First-principles data

With rVV10, we obtain for a sheet of TiReS3Se a mean density of states in a window of roughly ±0.2 eV centred on E$_F$ of 0.326 states/eV per atom. With PBEsol, we obtain for BaNiSTe (#25) (remark: doubtful: the average over energy may be far from the value at the Fermi level itself, and can even change the other way) a mean density of states in a window of roughly ±0.2 eV centred on E$_F$ of 0.592 states/eV per atom. With PBEsol, we obtain for MgSnS$_2$ (#123) (lattice parameters set to MgPbS$_2$ values) a mean density of states in a window of roughly ±0.2 eV centred on E$_F$ of 0.053 states/eV per atom. With PBE+D3(BJ), we obtain for BiSbTe$_4$ (#187) a mean density of states in a window of roughly ±0.2 eV centred on E$_F$ of 0.676 states/eV per atom. Calculations on Ga$_2$NP (#156) ((0001) in-plane biaxial strain of -1.5%, no out-of-plane cell relaxation) with r²SCAN yield a mean density of states in a window of roughly ±0.2 eV centred on E$_F$ of 0.069 states/eV per atom. Experiment gives Fe (Im-3m) an ordered moment of 2.18 μB (for Fe, spin moment, 3d plus 4s, neutron diffraction). Calculations on alpha-Fe with LDA yield a mean density of states in a window of roughly ±0.2 eV centred on E$_F$ of 1.018 states/eV per atom, an average electron speed at the Fermi level of 4.124 10⁵ m/s, a near-E$_F$ spin polarization of 37.41 % and a largest local magnetic moment (spin contribution) of 2.042 μ_B. Calculations on TaRu (#221) (lattice parameters set to ZrRu values) with PBEsol yield a mean density of states in a window of roughly ±0.2 eV centred on E$_F$ of 1.681 states/eV per atom, an elastic stiffness coefficient c$_{11}$ of 68.54 GPa, an elastic stiffness coefficient c$_{12}$ of 250.0 GPa and an elastic stiffness coefficient c$_{44}$ of 57.47 GPa. Calculations on Mo$_3$C$_2$ (#194) (lattice parameters set to Ti$_3$C$_2$ values) with LAK yield a mean density of states in a window of roughly ±0.2 eV centred on E$_F$ of 0.588 states/eV per atom. Calculations on Ti2SiGe (Pmmm) (-0.75% biaxial strain in the (001) plane) with PBEsol yield a mean density of states in a window of roughly ±0.2 eV centred on E$_F$ of 0.591 states/eV per atom and a mean in-plane stress σ$_∥$ (positive = tensile) of -2.038 GPa. With PBEsol, we obtain for a sheet of VSnS4 a mean density of states in a window of roughly ±0.2 eV centred on E$_F$ of 0.427 states/eV per atom, a near-E$_F$ spin polarization of 62.89 % and a largest local magnetic moment (spin contribution) of 0.683 μ_B. With r2SCAN+rVV10, we obtain for TaReS$_4$ (#187) a mean density of states in a window of roughly ±0.2 eV centred on E$_F$ of 0.664 states/eV per atom. With PBE, we obtain for Al2Cu (P-3m1) (+3% biaxial strain in the (11-20) plane) a mean density of states in a window of roughly ±0.2 eV centred on E$_F$ of 0.255 states/eV per atom, an average electron speed at the Fermi level of 10.38 10⁵ m/s, an E(ε) − E(0) of 14.46 meV per atom and a mean in-plane stress σ$_∥$ (positive = tensile) of 4.946 GPa. Calculations on Ge2Ga2Se5 (P-3m1) with PBEsol yield a mean density of states in a window of roughly ±0.2 eV centred on E$_F$ of 0.188 states/eV per atom. With WC, we obtain for LiLaPbP$_2$ (#47) a mean density of states in a window of roughly ±0.2 eV centred on E$_F$ of 0.298 states/eV per atom. With PBEsol, we obtain for Mg2PCl (P-4m2) (on the lattice of Co2PCl) a mean density of states in a window of roughly ±0.2 eV centred on E$_F$ of 0.344 states/eV per atom and an average electron speed at the Fermi level of 7.184 10⁵ m/s. With PBE, we obtain for CuGaAl (#69) a mean density of states in a window of roughly ±0.2 eV centred on E$_F$ of 0.321 states/eV per atom.